formula  space group  functional  rigidity modulus [GPa]  Young's modulus [GPa]
Mg₃S₄V  P6₃/mmc  r²SCAN+rVV10  60  147